HSE06 predicts that Ac4Cu4O4SeS3 in I4mm has a lattice parameter a of 5.813 angstrom, a unit-cell edge length c of 17.57 angstrom, a ρ of 7.838 g/cm³, an average nearest-neighbor distance ⟨dNN⟩ of 2.441 angstrom and an average distance from Cu to its 6 nearest neighbors of 2.569 angstrom.
PBEsol predicts that a (010) slab of silver oxide Ag3O4 in P2_1/c (d_slab = 13.8 Å) has a specific surface energy of 1.0 J/m^2.
PBEsol gives Mg2Zn8Se2Te5S3 in Pm a ρ of 4.912 g/cm³, an average nearest-neighbor distance ⟨dNN⟩ of 2.447 angstrom, a lattice parameter a of 7.117 angstrom, a cell parameter along the b axis of 4.132 angstrom, a unit-cell edge length c of 16.98 angstrom and an angle β between the conventional lattice vectors a and c of 97.66 degrees.
OFR2 gives Hf_{Zr} in ZrMoSi4C6 in Pmm2 (substituted fraction x = 1/4) a mean density of states in a window of roughly ±0.4 eV centred on EF of 0.190 states/eV per atom.
r²SCAN gives Va_{Y}[0] in yttrium zinc rhodium germanide YZnRhGe2 in I-4m2 (periodic cell with 25 atoms) an average nearest-neighbor outward relaxation at the defect site of -0.004 angstrom and a maximum host-atom displacement of 0.069 angstrom.
PBEsol predicts that the iridium platinum palladium germanide IrPtPd4Ge8 in P-1 has an atomic volume of 17 Å³ per atom.
mBEEF predicts that Ga4S3Te3 in Cm has a mean density of states in a window of roughly ±0.2 eV centred on EF of 0.178 states/eV per atom.
r²SCAN predicts that a (100) slab of CaPt2Ga2 intermetallic in I4/mmm (d_slab = 4.1 Å) has a specific surface energy of 1.1 J/m^2.
r²SCAN gives Ti2PtPdGa2 intermetallic in P-6m2 (remark: doubtful: the k-mesh, or the interpolation on it, may be too coarse) a lattice parameter a of 4.397 angstrom and a unit-cell edge length c of 5.421 angstrom.
PET-OMat-S (machine-learned potential) predicts that Va_{Ca}[0] in Ca2PdZn3Al4 intermetallic in P-4m2 (relative to the pure elements, supercell of 30 atoms) has an energy of formation of 2.8 eV.
r²SCAN predicts that the (100) surface of YTiGe in I4/mmm (6.0 Å film) has a mean density of states in a window of roughly ±0.2 eV centred on EF of 0.576 states/eV per atom, a spin polarisation of the electronic states near the Fermi level of 0.75 % and a largest single-site spin moment (m_max) of 1.593 μB.
vdW-DF2 predicts that an ultrathin sheet of calcium bismuth sulfide CaBi2S4 in R-3m (2L) has an energy of cleavage of 0.3 J/m^2.
PET-OMat-S (machine-learned potential) predicts that the copper mercury indium telluride CuHgInTe3 in Cm has an atomic volume of 33 Å³ per atom.
MACE-MPA-0 (machine-learned potential) predicts that BeCdSnPbAs4 in I-4 has a formation energy per atom of -0.1 eV atom⁻¹.
HSE06 predicts that Tl_{K}[0] (site 1 of 2) in K2TlAsCl6 in R3 (periodic cell with 30 atoms) has a computed largest energy gap near the Fermi level of 2.888 eV and a computed energy of the lowest unoccupied state relative to the highest occupied state of 2.888 eV.
SOGGA predicts that a (100) slab of calcium hafnium tantalum nitride Ca3Hf2TaN6 in C2/m (d_slab = 20.8 Å) (remark: doubtful: it includes the strain energy of another functional's geometry) has a specific surface energy of 1.2 J/m^2.
HSE06 gives a neutral Hg-on-S antisite (next to 3 Hg and 1 Zn) in HgZn2SSe2 in Pm (24-atom cell) (remark: doubtful) a computed energy of the lowest unoccupied state relative to the highest occupied state of 0.078 eV.
PBEsol predicts that a film, in (100) orientation, of Au3SbBi2 (t_film ≈ 14 Å, surface ∥ parent {11-20}_hex, Sn replacing the outermost Bi) has an average nearest-neighbor distance ⟨dNN⟩ of 2.810 angstrom, a distance between the outermost atomic planes of 11.01 angstrom and a dNN between a substituted site and the rest of the film of 2.798 angstrom.
r2SCAN+D3(BJ)-ATM gives Va_{Hf}[0] in a sheet of hafnium tin sulfide Hf2SnS6 (relative to the pure elements, supercell of 36 atoms) (remark: doubtful: it includes the strain energy of another functional's geometry) an energy of formation of 7.7 eV.
SOGGA11 gives Va_{Hf}[0] in hafnium zirconium titanium arsenide HfZrTi2As2 in I4mm (relative to the pure elements, supercell of 30 atoms) (remark: doubtful: it includes the strain energy of another functional's geometry) an energy of formation of 2.8 eV.
HSE06 predicts that Cs2Mg2KTlTe4 in Cm (remark: doubtful: the cell and its end members may not have kept one structure) has a mixing enthalpy with respect to C2/m CsMgTlTe2 and C2/m CsMgKTe2 of 5.155 meV per atom.
PBEsol gives Ga_{Ir}[0] in IrZnGa4 intermetallic in I4/mcm (periodic cell with 24 atoms) a mean density of states in a window of roughly ±0.4 eV centred on EF of 0.348 states/eV per atom.
PBEsol gives N_{i}[0] in RuRh2 intermetallic in P-3m1 (periodic cell with 27 atoms) a mean density of states in a window of roughly ±0.4 eV centred on EF of 1.047 states/eV per atom.
LDA gives a (11-20) slab of FeCo3Pd2 intermetallic in P3m1 (d_slab = 7.8 Å) a work function of 4.7 eV.